Computed values

At the r2SCAN+rVV10 with HSE06 band edges level, a Tl antisite on the Se site (Tl(Se)) in Tl2HfSe3 (space group No. 11) (atomic position 2e: 0.45, 0.25, 0.29) (remark: further charges may be stable) shows a no. of unpaired e⁻ (charge +3) of 0.00, a no. of unpaired e⁻ (charge +2) of 1, a no. of unpaired e⁻ (charge -2) of 1 and a no. of unpaired e⁻ (charge -3) of 0.00.

At the r2SCAN+rVV10 with HSE06 band edges level, a Ga vacancy (V(Ga)) in Ag2Ga2Te3Se (space group No. 5) (remark: further charges may be stable) shows a no. of unpaired e⁻ (charge -2) of 1 and a no. of unpaired e⁻ (charge -3) of 0.00.

According to r2SCAN with HSE06 band edges, interstitial O (O(i)) in brannerite-type ZnV2O6 (remark: further charges may be stable) has a no. of unpaired e⁻ (charge +2) of 2, a no. of unpaired e⁻ (charge 0) of 0.00 and a no. of unpaired e⁻ (charge -2) of 0.00.

According to r2SCAN with HSE06 band edges, interstitial Br (Br(i)) in Li2MgBr4 (space group No. 65) has a no. of unpaired e⁻ (charge +1) of 0.00, a no. of unpaired e⁻ (charge 0) of 1 and a no. of unpaired e⁻ (charge -1) of 0.00.